First-principles data

Task: estimate the DFT-r2SCAN result for an Y3MnB7(010) slab (Cmcm) (top layer 2 B, then 2 Y and, on the other side, top layer 2 B, then Y).
Answer: mean surface energy 1.85 J/m² and mean tensile surface stress averaged over directions 3.4 N/m

Q: What does DFT-r2SCAN give for the (110) surface of PuSn3 (Pm-3m) (ending in 2 Sn over PuSn and, on the other side, ending in PuSn over 2 Sn)?
A: The mean surface energy is 0.78 J/m² and the mean tensile surface stress averaged over directions is 0.9 N/m.

Task: estimate the DFT-r2SCAN result for a La2Cu2GeSi(10-10) slab (P-6m2) (top layer half a layer of La, then CuGe and, on the other side, top layer half a layer of La, then CuSi).
Answer: mean surface energy 1.47 J/m² and mean tensile surface stress averaged over directions -0.1 N/m

Task: estimate the DFT-r2SCAN result for the (001) surface of La2NiRhGe4 (Amm2) (ending in half a plane of Ge over La and, on the other side, ending in half a plane of Ge over Ge and La).
Answer: mean surface energy 1.39 J/m² and mean tensile surface stress averaged over directions 0.2 N/m

Task: estimate the DFT-r2SCAN result for the (210) surface of Ca3GeN (Pm-3m) (ending in Ca2N over CaGe and, on the other side, ending in CaGe over Ca2N).
Answer: mean surface energy 0.99 J/m² and mean tensile surface stress averaged over directions 0.6 N/m

Q: What does DFT-r2SCAN give for the (0001) surface of Rh3In2S2 (R-3m) (ending in In over S and, on the other side, ending in S over Rh3In)?
A: The mean surface energy is 0.78 J/m² and the mean tensile surface stress averaged over directions is 0.9 N/m.

Task: estimate the DFT-r2SCAN result for a TiNb4S8(0001) slab (P63/mmc) (top layer Ti, then 4 S and, on the other side, top layer 4 S, then 4 Nb).
Answer: mean surface energy 0.87 J/m² and mean tensile surface stress averaged over directions -0.3 N/m

Q: What does DFT-r2SCAN give for a ZnMn2S4(111) slab (Fd-3m) (top layer Mn, then Zn and, on the other side, top layer Zn, then 3 S)?
A: The mean surface energy is 0.68 J/m² and the mean tensile surface stress averaged over directions is -0.4 N/m.

Q: What does DFT-r2SCAN give for a MnNi6Ge(100) slab (P4/mmm) (top layer NiGe, then 2 Ni and, on the other side, top layer 2 Ni, then MnNi)?
A: The mean surface energy is 2.14 J/m² and the mean tensile surface stress averaged over directions is 1.9 N/m.

Task: estimate the DFT-r2SCAN result for the (100) surface of W2NiP3 (C2/m) (ending in P over 2 Ni and, on the other side, ending in P over W2P).
Answer: mean surface energy 1.53 J/m² and mean tensile surface stress averaged over directions 2.0 N/m

Task: estimate the r2SCAN+rVV10 result for a Ba3SiO(011) slab (Imma) (top layer Ba, then O and, on the other side, top layer Si, then 2 Ba).
Answer: mean surface energy 0.82 J/m² and mean tensile surface stress averaged over directions 0.5 N/m

Q: What does DFT-r2SCAN give for a La2PdPtZn4(102) slab (Amm2) (top layer half a layer of La, then La, Zn and Pt and, on the other side, top layer half a layer of La, then Zn and PdZn)?
A: The mean surface energy is 1.22 J/m² and the mean tensile surface stress averaged over directions is 1.1 N/m.

Q: What does DFT-r2SCAN give for the (10-10) surface of MoAl5 (P6322) (ending in MoAl3 over MoAl3 and, on the other side, ending in 4 Al over MoAl3)?
A: The mean surface energy is 1.74 J/m² and the mean tensile surface stress averaged over directions is 0.9 N/m.

Q: What does DFT-r2SCAN give for a VFeB(0001) slab (P-62m) (top layer Fe3B2, then V3B and, on the other side, top layer V3B, then Fe3B2)?
A: The mean surface energy is 3.42 J/m² and the mean tensile surface stress averaged over directions is 1.7 N/m.

Q: What does DFT-r2SCAN give for a U2Co2In(110) slab (P4/mbm) (top layer 2 In, then U and, on the other side, top layer U, then Co)?
A: The mean surface energy is 1.52 J/m² and the mean tensile surface stress averaged over directions is 2.1 N/m.

Q: What does r2SCAN+rVV10 give for a Ba3SrCa2Te6(512) slab (C2/m) (top layer BaSrTe2 (out of Ba3SrCa2Te6), then Ba2SrCaTe4 (out of Ba3SrCa2Te6) and Ba3SrCa2Te6 and, on the other side, top layer BaCaTe2 (out of Ba3SrCa2Te6), then Ba2Ca2Te4 (out of Ba3SrCa2Te6) and Ba3SrCa2Te6)?
A: The mean surface energy is 0.58 J/m² and the mean tensile surface stress averaged over directions is 0.4 N/m.

Task: estimate the DFT-r2SCAN result for a Zn5SeS4(001) slab (I-4m2) (top layer half a layer of Zn, then S, Zn, S, Zn, S, Zn and S and, on the other side, top layer half a layer of Zn, then Se).
Answer: mean surface energy 0.71 J/m² and mean tensile surface stress averaged over directions -0.3 N/m

Q: What does DFT-r2SCAN give for the (010) surface of Er2Ni2In (Cmmm) (ending in Er over Ni and, on the other side, ending in In over Er)?
A: The mean surface energy is 1.29 J/m² and the mean tensile surface stress averaged over directions is 0.7 N/m.

Q: What does DFT-r2SCAN give for a Fe6CoSi(101) slab (P4/mmm) (top layer half a layer of Fe, then 2 Fe and 2 Fe and, on the other side, top layer half a layer of Fe, then CoSi)?
A: The mean surface energy is 2.58 J/m² and the mean tensile surface stress averaged over directions is 1.6 N/m.

Task: estimate the DFT-r2SCAN result for a Fe7SnN2(001) slab (P4/mmm) (top layer FeSn, then N and, on the other side, top layer N, then 2 Fe).
Answer: mean surface energy 0.91 J/m² and mean tensile surface stress averaged over directions 0.7 N/m

Task: estimate the DFT-r2SCAN result for an YZn12(101) slab (I4/mmm) (top layer Zn, then 4 Zn and, on the other side, top layer Zn, then YZn4).
Answer: mean surface energy 1.07 J/m² and mean tensile surface stress averaged over directions 0.7 N/m

Q: What does DFT-r2SCAN give for a Ba2NiIrIn4(001) slab (Amm2) (top layer half a layer of Ba, then 2 In and, on the other side, top layer half a layer of Ba, then Ba and 2 In)?
A: The mean surface energy is 0.70 J/m² and the mean tensile surface stress averaged over directions is 0.6 N/m.

Task: estimate the DFT-r2SCAN result for a Ca2AuGa7(001) slab (P4mm) (top layer half a layer of Ca, then Ga, 2 Ga, Ga, Ca and Au and, on the other side, top layer half a layer of Ca, then Ga).
Answer: mean surface energy 1.05 J/m² and mean tensile surface stress averaged over directions 0.5 N/m

Task: estimate the DFT-r2SCAN result for a RbH2I3O9(001) slab (P1) (top layer O (out of HO2), then H and, on the other side, top layer HO (out of HO2), then O).
Answer: mean surface energy 0.26 J/m², empty surface states below conduction bottom 0.14 eV and mean tensile surface stress averaged over directions 0.1 N/m

Task: estimate the DFT-r2SCAN result for a MnCr2Se4(100) slab (C2/m) (top layer half a layer of Mn, then 2 Se).
Answer: mean surface energy 0.55 J/m² and mean tensile surface stress averaged over directions -0.1 N/m

Task: estimate the DFT-r2SCAN result for the (0001) surface of Mg4PdAu3 (R-3m) (ending in Au over Mg, Au and Mg and, on the other side, ending in Mg over Au and Mg).
Answer: mean surface energy 1.08 J/m² and mean tensile surface stress averaged over directions 0.6 N/m

Task: estimate the DFT-r2SCAN result for a Zr6CO(10-11) slab (P-31c) (top layer Zr, then Zr and, on the other side, top layer O, then Zr).
Answer: mean surface energy 1.92 J/m² and mean tensile surface stress averaged over directions 1.7 N/m

Task: estimate the DFT-r2SCAN result for the (02-21) surface of NdCo12B6 (R-3m) (ending in 2 Co over Co2B and, on the other side, ending in Nd over 2 Co).
Answer: mean surface energy 2.41 J/m² and mean tensile surface stress averaged over directions 2.0 N/m

Task: estimate the DFT-r2SCAN result for the (001) surface of WMo3 (Immm) (ending in 2 Mo over WMo and, on the other side, ending in WMo over 2 Mo).
Answer: mean surface energy 3.14 J/m² and mean tensile surface stress averaged over directions 3.3 N/m

Task: estimate the DFT-r2SCAN result for the (100) surface of spinel MnCr2S4 (Fd-3m) (ending in half a plane of Mn over 2 S).
Answer: mean surface energy 0.85 J/m², filled surface states above valence top 0.92 eV and mean tensile surface stress averaged over directions -0.4 N/m

Task: estimate the DFT-r2SCAN result for a Zn2GeSiP4(001) slab (I-4) (top layer half a layer of ZnGe, then 2 P).
Answer: mean surface energy 1.18 J/m², empty surface states below conduction bottom 0.86 eV and mean tensile surface stress averaged over directions 0.8 N/m

Task: estimate the DFT-r2SCAN result for the (110) surface of BaZrO3 (I4/mcm) (ending in ZrO2 over BaO and, on the other side, ending in BaO over ZrO2).
Answer: mean surface energy 1.17 J/m², filled surface states above valence top 0.76 eV and mean tensile surface stress averaged over directions 1.6 N/m